First-principles data

Formula & Space group & Method & Remark & Excess enthalpy over a mechanical mixture of P4/mmm MnIn and P4/mmm CuIn [meV atom⁻¹] \\
\hline
Cu3 In4 Mn1 & I4/mmm, #139 & GGA-PBEsol & doubtful: the cell and its end members may not have kept one structure & -33.70 \\